Compound  System  Theory  Remark  ¹⁷O quadrupole coupling constant (C_Q) [MHz]
amorphous InGaZnO4 (cooled at 270 K/ps)  O atom (bonded to 1 In, 1 Ga and 1 Zn; 3.41 Å from the defect) at interstitial H (charge +1; as a hydroxyl; nearest metals Ga at 2.4 Å, Zn at 2.4 Å, Zn at 2.6 Å, Zn at 2.9 Å and Zn at 3.2 Å)  HSE06 on r2SCAN geometries  such values missed their lab check; a learned potential made the glass  4.79